DFT results

NaBGeO4 (space group I-4), Zn substituting for Na, 1 in 8; PBEsol; substitution energy E_sub: 3.60 eV
Ti7GaN2 (space group Fm-3m), P_N, 1 in 8; SevenNet-0 (machine-learned potential); substitution energy E_sub: 3.49 eV
PtAg3 (space group Pm-3m), Ni_Ag, 1 in 24; PBEsol; substitution energy E_sub: 0.65 eV
Hf3AlN (space group Cmcm), Se_N, 1 in 6; GAM (remark: doubtful: it includes the strain energy of another functional's geometry); substitution energy E_sub: 3.36 eV
theta-TaN (space group P-6m2), Ga substituting for Ta, 1 in 18; PBEsol; substitution energy E_sub: 4.23 eV
Mg2Cd3STe4 (space group Cm), Be substituting for Mg, 1 in 6; HSE06 (remark: doubtful: it includes the strain energy of another functional's geometry); substitution energy E_sub: 1.33 eV
Au4Cu3Zn (space group C2/m), Pd_Cu (next to 8 Au and 4 Zn), 1 in 12; r2SCAN; substitution energy E_sub: -0.40 eV
Y2Zn5Si (space group P21/m), Cu_Zn (3-fold site), 1 in 20; LDA (remark: doubtful: it includes the strain energy of another functional's geometry); substitution energy E_sub: 0.20 eV
SrPd3CuB (space group P6/mmm), Ag substituting for Pd, 1 in 18; r2SCAN; substitution energy E_sub: 1.28 eV
B11 TiAg, Fe_Ag, 1 in 16; PBEsol; substitution energy E_sub: 1.05 eV
TaPd12Sn3 (space group P4/mmm), Ga_Sn (site 2 of 2), 1 in 6; r2SCAN; substitution energy E_sub: -0.16 eV
cotunnite HfO2 (space group Pnma), Ti substituting for Hf, 1 in 16; MACE-MPA-0 (machine-learned potential); substitution energy E_sub: 2.08 eV